DFT-LDA gives Mn16SiGe (C2/m) (remark: doubtful: it includes the strain energy of another functional's geometry) an enthalpy of formation of -0.06 eV atom⁻¹. optB86b-vdW predicts that RbK4CuAs2 (R-3m) (remark: doubtful: it includes the strain energy of another functional's geometry) has an enthalpy of formation of -0.39 eV atom⁻¹. RPA@r²SCAN predicts that Zr2IrRu3 (R-3m) has an enthalpy of formation of -0.45 eV atom⁻¹. GGA-PBEsol predicts that Co4Ag3Al (Cm) has an enthalpy of formation of 0.10 eV atom⁻¹. r²SCAN gives Al2Mo5 (C2/m) an enthalpy of formation of -0.13 eV atom⁻¹. rVV10 gives Mo4Te5S3 (Cm) an enthalpy of formation of -0.45 eV atom⁻¹. GAM predicts that Sc2Au2Zn3 (C2/m) (remark: doubtful: it includes the strain energy of another functional's geometry) has an enthalpy of formation of -0.21 eV atom⁻¹. SevenNet-l3i5 (machine-learned potential) gives Sr6SnSiO2 (P4/mmm) an enthalpy of formation of -1.41 eV atom⁻¹. r²SCAN+rVV10 gives Ni7AuAl4 (Pm) an enthalpy of formation of -0.45 eV atom⁻¹. PET-MAD-S 1.6 (machine-learned potential) gives Zr2GaC (P63/mmc) an enthalpy of formation of -0.86 eV atom⁻¹. r²SCAN gives CoNi2Sn4 (R-3m) an enthalpy of formation of -0.07 eV atom⁻¹. r²SCAN+rVV10 gives VSTe (R-3m) (remark: doubtful: it includes the strain energy of another functional's geometry) an enthalpy of formation of -0.78 eV atom⁻¹. DFT-LDA gives CrIr2Ni9 (P4/mmm) (remark: doubtful: it includes the strain energy of another functional's geometry) an enthalpy of formation of 0.08 eV atom⁻¹. RPA@r²SCAN predicts that B19 WIr (remark: doubtful: it includes the strain energy of another functional's geometry) has an enthalpy of formation of -0.33 eV atom⁻¹. mBEEF gives Ca2RuIrO6 (C2/m) an enthalpy of formation of -1.93 eV atom⁻¹. GGA-PBEsol gives Cs3ReO4 (Imm2) an enthalpy of formation of -1.65 eV atom⁻¹. GGA-PBEsol gives Al6VCrMn8 (I4/mmm) (remark: doubtful) an enthalpy of formation of -0.23 eV atom⁻¹. r²SCAN predicts that CsAu2As (Cmcm) has an enthalpy of formation of -0.45 eV atom⁻¹. GGA-PBEsol gives RbUO3Cl (P21/m) an enthalpy of formation of -2.74 eV atom⁻¹. r²SCAN predicts that Cu2HgGeTe4 (Ama2) has an enthalpy of formation of -0.10 eV atom⁻¹. HSE predicts that Ca4HfZr3S12 (Pm) has an enthalpy of formation of -1.92 eV atom⁻¹. PET-OMat-S+D3(BJ) (machine-learned potential) predicts that LiYI4 (P-1) has an enthalpy of formation of -1.67 eV atom⁻¹. MACE-MPA-0 (machine-learned potential) gives MnRh2Ga (I4/mmm) an enthalpy of formation of -0.56 eV atom⁻¹. LAK gives BaAl2Ti2O8 (P-3) an enthalpy of formation of -3.38 eV atom⁻¹.